Simulation summary

monoclinic HfO2 (P21/c), W on Hf's site next to a vacancy of Hf, net spin 1 μB at charge -1 and 0 μB at charge -2 by HSE06 + one-dimensional multiphonon theory (remark: one charge is never the lowest (negative U); the host also self-traps holes; from an extrapolated curve; near or past the s-wave limit, so it only shows fast capture; such values missed their lab check badly, and real capture can be far faster) → hole capture cross section by direct multiphonon emission at room temperature for the defect in charge state -2 6.7e-13 cm², hole capture cross section by direct multiphonon emission at 150 K for the defect in charge state -2 1.5e-12 cm², hole capture cross section by direct multiphonon emission at 450 K for the defect in charge state -2 3.9e-13 cm², nonradiative hole capture coefficient at room temperature, direct multiphonon emission, for a centre initially in charge state -2 4.5e-06 cm³/s, activation energy of the hole capture cross section near 300 K for charge state -2 -0.03 eV
α-cristobalite SiO2(101) with 4.9 single silanols per nm², band of the antisymmetric Si-C stretch of CH3 bonded to Si (mixed with the motion of the slab's own bonds; rock of CH3 bonded to Si; 2 modes per cell) at the reacting site before the step O-SiMe3* + SiCl4 → O-SiCl3* + SiMe3Cl (earlier: SiMe3(NMe2) binds at O-H and loses NMe2 as HNMe2), 1.6 nm² cell by r2SCAN+rVV10 (remark: such values missed their lab check in r2SCAN+rVV10; less sure, as it couples to atoms that were held) → ω_harm (intensity-weighted mean) 690 cm-1, harmonic frequency of the deuterated isotopologue (D replacing H) 589 cm-1